Simulation summary

Q: What does PBE+rVV10L give for orthorhombic Ru3Co intermetallic (Imm2) (+1.5% uniaxial strain along [010])?
A: The net magnetic moment is 0.17 μB/atom.